Simulation summary

| formula | symmetry | theory | result |
|---|---|---|---|
| Zr3S4Se2 | C2/m | rVV10 | theoretical Eg (direct) 0.530 eV |
| HfZrCSe | P-6m2 | DFT-r2SCAN | phonon-induced electrical resistivity parallel to the basal plane at 300 K 14.63 μΩ·cm; phonon resistivity ρph parallel to c at T = 300 K 31.98 μΩ·cm; electron-phonon coupling constant λ 0.160; electronic mean free path at T = 300 K 20.37 nm |